DFT results

Task: estimate the r²SCAN result for tetragonal LaFe9Al4 [I4/mcm].
Answer: on-site magnetic moment m_La -0.33 μB and on-site magnetic moment m_Al -0.14 μB

Task: estimate the r²SCAN result for monoclinic Zr2RhIrAs2 [Pm].
Answer: V/N 18.9 A^3/atom

Q: What does r²SCAN give for trigonal YRhNpO6 [P-31c]?
A: The me* is 4.90 m₀.

Task: estimate the r²SCAN result for hexagonal Ho5Ir3 [P63/mcm].
Answer: density of states at the Fermi energy including spin-orbit interaction 0.57 per eV per atom